Simulation summary

formula; symmetry; system; method; remark; result
Be3N2; P63/mmc; (10-10) surface, ending in Be2N over Be2N2, from the bulk band edges; r2SCAN; -; ionization potential (IP) 5.19 eV
Th2Ge(101) slab; I4/mcm; terminated by Th over Ge; r2SCAN; -; Δz of surface Th (positive away from the slab center) -0.19 Å
La5Ni2Al3; Cmcm; neutral Al vacancy, site 4c at 0 0.62 0.25, Al-rich; r2SCAN; -; formation energy E_f 2.20 eV
α-NiMoO4(110) slab; -; terminated by a half-occupied layer of O over Mo; r2SCAN+U; -; surface energy γ 0.54 J m-2
Cs3In2Br9(0001) slab; P63/mmc; terminated by Cs over 3 Br, from the bulk band edges; r2SCAN+rVV10; -; CBM depth below vacuum 3.84 eV
HgCdS2; Pna21; sulfur-on-cadmium antisite (S_Cd); r2SCAN+rVV10 with HSE06 band edges; further charges may be stable; "zero-phonon energy for hole capture at a centre of charge 0 0.67 eV; relaxation energy for hole capture in charge state 0 0.35 eV; avg. phonon energy (h⁺ capture at q = 0) 21 meV; lower bound on the Huang–Rhys factor S for hole capture in charge state 0 17.2; classical barrier height Eb for nonradiative h⁺ capture at q = 0 0.07 eV"
In2GeSe; I-42d; germanium-on-indium antisite (Ge_In), growth conditions most conducive to defect formation; r2SCAN+rVV10 with HSE06 band edges; -; defect formation energy E^f for a mid-gap Fermi level 0.63 eV
MgSi2B12; Pnma; aluminum atom occupying a silicon lattice site (Al_Si), Wyckoff 4c, x = 0.08, y = 0.25, z = 0.87, in the chemical potential limit that most favors the defect; r2SCAN with HSE06 band edges; -; "defect formation energy ΔHD,q (q = +1, EF = EV) 2.42 eV; defect formation energy ΔHD,q (q = 0, EF = EV) 2.15 eV; defect formation energy ΔHD,q (q = -1, EF = EV) 3.41 eV"
La5MgRe3O16(001) slab; P-1; terminated by a half-occupied layer of La over O, from the bulk band edges; HSE06; -; ionization potential (IP) 4.89 eV
NaLi3SiO4; I41/a; Si on Li's site, site 16f at 0.03 0.09 0.56; r2SCAN with HSE06 band edges; further charges may be stable; PL band width W(300 K) for hole capture by the +1 state 0.92 eV
Cs2TaCl6(331) slab; Fm-3m; terminated by 2 Cl over CsCl; r2SCAN+rVV10; -; Δz of surface Cl (positive away from the slab center) 0.05 Å
CuZn2AlTe4; I-42m; magnesium atom occupying an aluminum lattice site (Mg_Al), growth conditions most conducive to defect formation; r2SCAN+rVV10 with HSE06 band edges; -; defect formation energy E^f for a mid-gap Fermi level -0.14 eV
Ta4Rh5Sb5; I-4; (110) surface, ending in Sb over Rh, from the bulk band edges; HSE06; -; ionization potential (IP) 5.05 eV
ScWN3; R3c; scandium-on-tungsten antisite (Sc_W), assuming phase equilibrium with the bulk decomposition products; r2SCAN with HSE06 band edges; -; "defect formation energy ΔHD,q (q = +3, EF = EV) -0.47 eV; defect formation energy ΔHD,q (q = +2, EF = EV) 1.08 eV; defect formation energy ΔHD,q (q = +1, EF = EV) 2.83 eV; defect formation energy ΔHD,q (q = -3, EF = EV) 6.79 eV"
Ag2ZnSiSe4; I-4; vacant selenium site (Va_Se); DD-RSH-CAM; -; "E(0/2+) - E_VBM 0.89 eV; E_CBM - E(0/2+) 1.58 eV"
Ag2VO2(AsO4); P-1; Mo on V's site; r2SCAN with HSE06 band edges; -; "unpaired-spin count for q = +1 0.00; unpaired-spin count for q = 0 1"
CdInSbTe; R3m; antimony-on-tellurium antisite (Sb_Te), growth conditions most conducive to defect formation; r2SCAN+rVV10 with HSE06 band edges; -; defect formation energy E^f for a mid-gap Fermi level 0.25 eV
Sn3TeSe8; R-3m; Co on Sn's site; r2SCAN+rVV10 with HSE06 band edges; -; "unpaired-spin count for q = 0 1; unpaired-spin count for q = -1 0.00"
Zr0.75Ti0.25O2; P21/c; randomly substituted solid solution; HSE06; -; calculated band-gap energy 4.44 eV
La2Fe2I; P63/mmc; (10-14) surface, ending in 2 La over Fe2I; r2SCAN+rVV10; -; mean in-plane tensile surface stress 0.3 N/m
C6H4N4O3Zn; P21/c; -; r2SCAN+rVV10; -; "monolayer thickness t (top to bottom atomic plane) 8.21 Å; centre-to-centre layer separation in the crystal 7.92 Å; distance of closest approach between atoms of different layers 2.30 Å"
ScPtZn; Cmcm; (010) surface, ending in 2 Zn over Pt and, on the other side, ending in Pt over Sc; r2SCAN; -; "mean surface excess energy per unit area 1.44 J m-2; azimuthally averaged mean surface stress (tensile > 0) 1.3 N/m"
wurtsalt ZnZrN2; -; neutral vacant zirconium site (Va_Zr), μ_Zr at the Zr-rich limit; r2SCAN; -; formation energy E_f 10.03 eV
WFe2; P63/mmc; dilute Nb solute; r2SCAN; "it replaces W; with a chemical potential of 0.0 eV for the replaced atom"; solution energy referenced to the solute's elemental chemical potential -0.48 eV